DFT results

At the HSE06 ΔSCF on r²SCAN+rVV10 geometries level, a C atom (in CH3; bonded to 3 H, and to Si of the surface) of reacted AlMe2Cl (split into CH3AlCl (on O) and CH3 (on Si)) on amorphous SiO2 bearing 4.1 fluorine atoms per square nanometer (coverage 0.69 per nm²) (remark: not checked against measurements; one small patch, and a learned potential made the glass; the surface is metastable, as it has a lower form; other products may be lower) shows a C 1s XPS chemical shift vs. gas-phase Al(CH3)2Cl (its C bonded to 3 H and Al) of 0.65 eV. According to LAK on r²SCAN geometries, an O atom (bonded to 2 In, 1 Ga and 1 Zn; 2.97 Å from the defect) at an O vacancy holding one H (charge -1; as H on metal; the missing O was bonded to 3 In and 1 Zn; nearest metals Zn at 1.7 Å, In at 2.0 Å, In at 2.3 Å, In at 2.3 Å and Zn at 3.0 Å) in InGaZnO4 in the amorphous state (remark: such values missed their lab check; a learned potential made the glass; it may ionize in a larger cell; metals trap two of the electrons, and in HSE06 such forms are almost never as stable as charge +1) has a C_Q (e²qQ/h) of ¹⁷O of 1.59 MHz. At the r²SCAN+rVV10 level, Ta(NMe2)5 adsorbed on Si(100)-(2×1), with one F on each dimer atom (coverage 0.85 per nm², intact) (remark: at best metastable, as a reacted form is lower in r2SCAN+rVV10) shows a surface deformation energy of 2.55 eV, an E(adsorbate in adsorbed geometry) − E(relaxed free adsorbate) of 1.63 eV, an interaction energy (E_int) of the distorted fragments, adsorbate and surface of -5.13 eV and an Ec^nl contribution to E_ads of -0.93 eV.